First-principles data

When orthorhombic YOsB₂ [Pnma] (r2SCAN-relaxed structure, b < a < c) is calculated with PBEsol + Boltzmann transport with a constant mean free path (remark: the same calculation in r2SCAN missed its lab check; a component's sign depends on the scattering that is assumed), the weak-field ordinary Hall coefficient at 295 K with the magnetic field along the a axis is -6.76 ×10⁻¹⁰ m³/C, the low-field ordinary Hall constant at 295 K for a field applied along the b direction (positive if hole-like) is 4.30 ×10⁻¹⁰ m³/C, the normal Hall coefficient at 295 K in a weak magnetic field parallel to c (negative for n-type conduction) is -0.771 ×10⁻¹⁰ m³/C and the ordinary Hall effect (OHE) coefficient averaged over orientations at 295 K (weak field, negative for electrons) is -1.08 ×10⁻¹⁰ m³/C.